HSE06 on r²SCAN geometries gives an In atom (bonded to 5 O; to 6 O without the defect; 2.30 Å from the defect) at an O vacancy (charge +2; the missing O was bonded to 1 In and 2 Ga; nearest metals In at 2.3 Å, Ga at 2.5 Å, Zn at 2.9 Å, Ga at 3.1 Å and Ga at 3.5 Å) in low-density a-InGaZnO<sub>4</sub> model with ρ = 5.53 g·cm⁻³ (remark: such values missed their lab check, which had only other elements; a learned potential made the glass) a quadrupole coupling C_Q of ¹¹⁵In of 257 MHz.